## Cu₂CdGeSe₂S₂ (C2, no. 5)
DFT (r2SCAN) results
shear modulus: 27 GPa
Young's modulus of elasticity: 72 GPa

## Be2AlPN4 (Pmn21)
r²SCAN+rVV10 results
magnetic moment: 0.00 μB/atom

## Sn₂GeO₆ (P4₂/mnm, no. 136)
the study of doping limits (r²SCAN, against HSE06's band edges) results
p-type pinning level E_pin − E_VBM: 0.73 eV
n-type doping limit (E_CBM − EF): -1.99 eV

## Nb₂Se₃ (P6₃/mmc, no. 194)
r²SCAN+rVV10 results
magnetic moment: 0.00 μB/atom